Simulation summary

[rVV10] monoclinic SnGe3SeTe3 (Pm), (001) biaxial strain, ε = -1.5% (remark: doubtful: the gap is so narrow that the bands may be crossed or inverted): calculated band-gap energy = 0.12 eV
[rSCAN] trigonal TaWN (P31m): calculated band-gap energy = 0.00 eV
[HISS] cubic ScCu3 (Fm-3m): calculated band-gap energy = 0.00 eV
[r2SCAN meta-GGA] HfTaNbIr (F-43m): calculated band-gap energy = 0.00 eV
[HSE06 hybrid DFT] beta-molybdenum diboride (R-3m), P = 10 GPa: calculated band-gap energy = 0.00 eV [experiment: MoB2 (hexagonal, P6/mmm) at ambient pressure: band gap = 0 eV (metallic, no gap)]
[r²SCAN+D3(BJ)-ATM] monoclinic CsAuTeSe2 (C2/c): calculated band-gap energy = 1.24 eV
[DFT-LDA] tetragonal Ir10CoNi (I4/mmm): calculated band-gap energy = 0.00 eV
[MGGAC] GeSi2 (C2/m): calculated band-gap energy = 1.20 eV
[r2SCAN meta-GGA] hexagonal YNiBi (P63/mmc): calculated band-gap energy = 0.00 eV
[vdW-DF-cx] wolframite-type scandium tantalate, ε_[010] = -2%, uniaxial: calculated band-gap energy = 4.05 eV
[rMS-RPBEl] trigonal Ir2Ni (P-3m1), ε_[11-20] = +2%, uniaxial: calculated band-gap energy = 0.00 eV
[HSE06 hybrid DFT] hexagonal NbPt3 (P63/mmc), at the lattice parameters of NbIr3: calculated band-gap energy = 0.00 eV
[LC-ωPBE] monoclinic YLu3C2F4 (Cm): calculated band-gap energy = 6.51 eV
[HSEsol] tetragonal barium peroxide (I4/mmm): calculated band-gap energy = 3.64 eV
[HSE06 hybrid DFT] rhombohedral ordered Si1.5Ge1.5N4 (R-3m): calculated band-gap energy = 3.03 eV
[PBEsol+SOC] Rh2Au3 (I4/mmm): calculated band-gap energy = 0.00 eV